Computed values

Formula; Symmetry; Case; Method; Remark; Result
InZnPd4Sc2(10-10) surface; R-3m; 6.5 Å thin film; r2SCAN+rVV10; -; density of states within about 0.2 eV of the Fermi energy 0.507 states/eV per atom
LaIrRhAs2; P4/nmm; -; vdW-DF-cx; -; density of states within about 0.2 eV of the Fermi energy 0.704 states/eV per atom
CsCl-type CdLu(110) surface; -; 10.2 Å thin film; r2SCAN+SOC; -; density of states within about 0.2 eV of the Fermi energy 1.009 states/eV per atom
ScPtPdIn; F-43m; (110) surface, 4.6 Å film; r2SCAN+SOC; doubtful; density of states within about 0.2 eV of the Fermi energy 0.523 states/eV per atom
Al3RhIr2Hf3(10-10) surface; P-62m; 18.6 Å thin film; LDA; -; density of states within about 0.2 eV of the Fermi energy 0.619 states/eV per atom
L21 AlNi2Sc(110) surface; -; 8.5 Å thin film; optB86b-vdW; -; density of states within about 0.2 eV of the Fermi energy 0.673 states/eV per atom
VSiSb; P4/nmm; (100) surface, 3.5 Å film; PBEsol; doubtful; density of states within about 0.2 eV of the Fermi energy 0.675 states/eV per atom
CoRhRu; I4mm; -; BEEF-vdW; -; "density of states within about 0.2 eV of the Fermi energy 1.254 states/eV per atom; average electron speed at the Fermi level 3.821 10⁵ m/s; spin polarisation near the Fermi level -9.26 %; maximum spin magnetic moment on a single atom 1.012 Bohr magnetons"
Sn3Ni(0001) surface; P63/m; 7.9 Å thin film; PBEsol; doubtful; density of states within about 0.2 eV of the Fermi energy 0.562 states/eV per atom
Sn4Rh3; R-3m; -; r2SCAN; -; density of states within about 0.2 eV of the Fermi energy 0.413 states/eV per atom
MgRh2Al; P4/mmm; (110) surface, 4.2 Å film; SCAN+rVV10; -; density of states within about 0.2 eV of the Fermi energy 0.614 states/eV per atom
cadmium monoxide (CdO); P63/mmc; -; LDA; -; "density of states within about 0.2 eV of the Fermi energy 0.138 states/eV per atom; average electron speed at the Fermi level 1.737 10⁵ m/s"